First-principles data

PET-OMat-S (machine-learned potential) predicts that Ni3CoSi4 (Pm) has a volume per atom of 12.0 Å3/atom.
r2SCAN meta-GGA predicts that an isolated sheet of Sn2SeTe (+1% biaxial strain in its plane) (remark: doubtful: the k-points may have missed a band edge, or a crossing of bands) has an ionization potential (IP) of 4.47 eV.
DFT-LDA gives spinel CdAl2O4 (Fd-3m) (+1.6% uniaxial strain along [001], other dimensions held) (remark: doubtful) a direction-averaged hole mass mh (harmonic mean) of 0.964 mₑ.
SevenNet-l3i5 (machine-learned potential) gives Cd2MgSSe2 (I-4m2) a bulk modulus B0 of 48 GPa.